formula & system & method & remark & log10 of the rate constant of molecular desorption in s⁻¹ (150 °C) & log10 of the rate constant of molecular desorption in s⁻¹ (250 °C) & log10 of the rate constant of molecular desorption in s⁻¹ (350 °C) \\
\hline
amorphous SiO₂ with 4.1×10¹⁴ OH/cm² & pentakis(dimethylamido)tantalum adsorbed on a full inhibitor layer of (dimethylamino)trimethylsilane (bound by SiMe3(NMe2) + H* → SiC3H9* + C2H7N; 2.8 per nm²), less one molecule per cell,, 1.45 nm² of surface per supercell & transition-state theory on optB88-vdW//r2SCAN+rVV10 & not checked against measurements; one patch of a glass that a learned potential made; the slab has a lower form; with estimated vibrations & 9.1 & 11.1 & 12.5 \\